Calculated properties

compound  symmetry  functional  formation enthalpy [eV per atom]
Mn13Si2  P-1  DFT (r2SCAN)  -0.07
Bi8Ga16WS31  P1  r²SCANh  -0.62